HSE run on monoclinic ZrO2, substitutional nickel on the zirconium site, ground-state configuration in each charge state (remark: not checked against measurements) finished: relaxation volume (charge -1, Fermi level at the valence band top) = -2.7 Å³, relaxation volume (charge -1, Fermi level at the conduction band bottom) = -2.2 Å³
PBEsol ΔSCF on r²SCAN+rVV10 geometries run on clean (001) face of TiSi2 in the C54 structure, surface Ti atom (bonded to 8 Si, and to Cl of the adsorbate; 0.1 Å above the adsorbate-free surface's top heavy atom) beside intact adsorbed AlMe2Cl, 0.64 nm⁻² coverage (remark: its lab check passed, but had no case like this; the thin slab distorts; the surface is metastable, as it has a lower form; at best metastable, as a reacted form is lower) finished: core-level Ti 2p3/2 binding-energy shift (relative to the substrate's own line) = 0.68 eV